Simulation summary

| Compound | Symmetry | Method | Result |
|---|---|---|---|
| tetragonal AlAu4MgMn2 | P4/mmm, #123 | DFT-r2SCAN | shear modulus 33.6 GPa; Young's modulus 92.1 GPa; Poisson ratio 0.37; density 11.9 g/cm³; hydrostatic bulk modulus 117 GPa; universal anisotropy index 4.2 |
| monoclinic Br3HPu2 | C2/m, #12 | r2SCAN+U | band centre from the Fermi level (filled shells, Br 4p) -4.86 eV |
| CH3NH3AsO2·H2O | P21 | r2SCAN+rVV10 | electron effective mass 2.20 m_e |
| tetragonal Ac2BiHO | I-4m2, #119 | DFT-r2SCAN | formation energy -1.9 eV/atom |
| trigonal AgBRh2 | P-3m1, #164 | DFT-r2SCAN | bulk modulus 156 GPa |
| orthorhombic B3Rh4Zn | Pmmm, #47 | DFT-r2SCAN | colour CIELAB (L*) 73; colour CIELAB (a*) 1; colour CIELAB (b*) 4; colour CIELAB (C*) 4 |
| B2 TiNi | Pm-3m | DFT-r2SCAN | wavelength (dip in reflectance) 650 nm; reflectance (dip in reflectance) 24 % |
| monoclinic Ag7Al3Ca2 | P2/m, #10 | DFT-r2SCAN | width of hyperbolic range 0.00 eV; mean interband ε2 from 800 to 2500 nm 34 |